DFT results

We ran r2SCAN on AgZnIn in P4/nmm and found that its reflectance (450 nm) is 81 %, its reflectance (550 nm) is 83 %, its reflectance (633 nm) is 81 % and its reflectance (650 nm) is 80 %.
When Mg2SbS in R-3m is calculated with r2SCAN, the reflectance (450 nm) is 33 %, the reflectance (550 nm) is 47 %, the reflectance (633 nm) is 52 % and the reflectance (650 nm) is 53 %.
We ran r2SCAN on ordered Sr0.75Ca0.25Al2 in P3m1 and found that its reflectance (450 nm) is 57 %, its reflectance (550 nm) is 56 %, its reflectance (633 nm) is 57 % and its reflectance (650 nm) is 58 %.
When Ti4ZnC2Bi in P-6m2 is calculated with r2SCAN, the reflectance (450 nm) is 45 %, the reflectance (550 nm) is 49 %, the reflectance (633 nm) is 52 % and the reflectance (650 nm) is 53 %.